First-principles data

At the RPBE//rev-vdW-DF2 level, the Co(CH₂CHCH₂)(CO)₃ adsorbate on the Al/Co-terminated CoAl(110) facet (remark: the same calculation in rev-vdW-DF2 missed its lab check) shows an adsorption energy ΔE_ads (exothermic negative) of 0.50 eV and a ΔE_form (ref. Co(s), CH₄(g), H₂O(g), H₂(g)) of 10.12 eV.
At the DFT-r2SCAN level, Ta diffusion via vacancies in NTa (P6̄m2, No. 187) (host-atom diffusion) (remark: not checked against measurements; activation energies built on it missed their lab check) shows a barrier to long-range 3D migration of 3.87 eV.
According to CCSD(T)//ωB97X-D3(BJ), the reaction of CoCl₂ with N₂H₄ to form Co(NH₂NH)Cl and HCl in the gas phase (remark: the same calculation in ωB97M-V missed its lab check on transition metals' reaction enthalpies) has an enthalpy of reaction at 298 K of 62.2 kJ mol⁻¹.
At the DFT-PBEsol level, anatase-phase TiO₂ with 1 Mg substituted for Ti and 2 H inserted interstitially in a cell of 8 formula units (most stable configuration found, fully relaxed cell, P1 symmetry, ideal anatase axes with a ≤ b) (remark: not checked against measurements) shows a lattice parameter a of 3.757 Å, a b-axis length of 3.757 Å, a c of 9.685 Å, a volume per f.u. of 34.17 Å^3 and a maximum lattice angle deviation from 90° of 0.3 °.